Simulation summary

| Compound | Space group | System | lab value | Method | Remark | Average hole effective mass (HSE06) [m₀] |
|---|---|---|---|---|---|---|
| Si8BC8P | P3m1 | - | - | HSE06 with spin-orbit coupling where it matters, averaged at 300 K, over all directions | - | 0.73 |
| NaCl-type tin telluride | - | - | hole mass 0.07 m_e | HSE06 with spin-orbit coupling where it matters, averaged at 300 K | - | 0.04 |
| ilmenite-type TiSnO3 | R-3 | - | - | HSE06 with spin-orbit coupling where it matters, averaged at 300 K | - | 0.49 |
| α-germanium telluride | - | - | hole mass 0.3 m_e (2e+20 carriers per cm³, density-of-states) | HSE06 with spin-orbit coupling where it matters, averaged at 300 K | - | 0.20 |
| MgSn2WO6 | R3 | - | - | HSE06 with spin-orbit coupling where it matters, averaged at 300 K, over all directions | - | 0.49 |
| BeGa2S4 | I-4, tetragonal | carriers: holes | - | HSE06 with spin-orbit coupling where it matters, averaged at 300 K, over all directions | - | 0.87 |
| NaZnP | P4/nmm, tetragonal | - | - | HSE06 with spin-orbit coupling where it matters, averaged at 300 K | - | 0.48 |
| AgPbF3 | Pnma | carriers: both | - | HSE06 with spin-orbit coupling where it matters, averaged at 300 K | - | 1.04 |
| ThTeSe2 | Pm, monoclinic | - | - | HSE06 with spin-orbit coupling where it matters, averaged at 300 K, over all directions | - | 1.52 |
| GeSeS | Pnna | carriers: holes | - | HSE06 with spin-orbit coupling where it matters, averaged at 300 K, over all directions | - | 1.03 |
| NaLiCa4Sb2O2 | P4/mmm, tetragonal | - | - | HSE06 with spin-orbit coupling where it matters, averaged at 300 K, over all directions | - | 0.20 |
| vanadium antimonate (VSbO4) | I4_1/a, tetragonal | - | - | HSE06 with spin-orbit coupling where it matters, averaged at 300 K, over all directions | - | 0.93 |
| SrCrO2 | P4/mmm, tetragonal | - | - | HSE06 with spin-orbit coupling where it matters, averaged at 300 K, over all directions | without spin-orbit coupling | 3.06 |
| zirconium nitride fluoride (ZrNF) | P2_1/m, monoclinic | - | - | HSE06 with spin-orbit coupling where it matters, averaged at 300 K, over all directions | - | 0.76 |
| Si16BC14N | P1, triclinic | - | - | HSE06 with spin-orbit coupling where it matters, averaged at 300 K, over all directions | - | 0.56 |
| CaCr3O4 | Pm-3n | carriers: holes | - | HSE06 with spin-orbit coupling where it matters, averaged at 300 K, over all directions | without spin-orbit coupling | 6.86 |
| ScHS | P-6m2, hexagonal | carriers: holes | - | HSE06 with spin-orbit coupling where it matters, averaged at 300 K, over all directions | - | 0.17 |
| TiSn2O4 | P42/mbc | carriers: holes | - | HSE06 with spin-orbit coupling where it matters, averaged at 300 K | - | 1.34 |
| ordered Sn0.5Si0.5As | P3m1, trigonal | carriers: holes | - | HSE06 with spin-orbit coupling where it matters, averaged at 300 K, over all directions | - | 0.25 |
| RhSiSe | P2_1/c, monoclinic | carriers: holes | - | HSE06 with spin-orbit coupling where it matters, averaged at 300 K, over all directions | - | 0.35 |
| germanium disulfide (GeS2) | P4_2/nmc, tetragonal | carriers: holes | - | HSE06 with spin-orbit coupling where it matters, averaged at 300 K, over all directions | - | 1.55 |
| HgZnBe2Te4 | Pmm2, orthorhombic | carriers: both | - | HSE06 with spin-orbit coupling where it matters, averaged at 300 K, over all directions | - | 0.35 |
| WMo2O6 | P-31m | carriers: both | - | HSE06 with spin-orbit coupling where it matters, averaged at 300 K, over all directions | without spin-orbit coupling | 2.06 |
| ordered W0.5Mo0.5Se2 | P-6m2, hexagonal | carriers: holes | - | HSE06 with spin-orbit coupling where it matters, averaged at 300 K, over all directions | - | 0.72 |
| Mn3CrO4 | Cmmm, orthorhombic | carriers: holes | - | HSE06 with spin-orbit coupling where it matters, averaged at 300 K, over all directions | without spin-orbit coupling | 2.78 |
| Cu2Ga2SeS3 | C2, monoclinic | - | - | HSE06 with spin-orbit coupling where it matters, averaged at 300 K, over all directions | - | 0.70 |
| NaCa2Lu2AsSe2S2 | C2/m, monoclinic | carriers: holes | - | HSE06 with spin-orbit coupling where it matters, averaged at 300 K, over all directions | - | 0.55 |
| ZrNb2WO4(AsO4)4 | Pm, monoclinic | - | - | HSE06 with spin-orbit coupling where it matters, averaged at 300 K, over all directions | - | 2.50 |
| LiSi2C2 | R-3m, rhombohedral | - | - | HSE06 with spin-orbit coupling where it matters, averaged at 300 K, over all directions | - | 0.41 |
| MgAs2 | I4_122, tetragonal | - | - | HSE06 with spin-orbit coupling where it matters, averaged at 300 K, over all directions | - | 0.41 |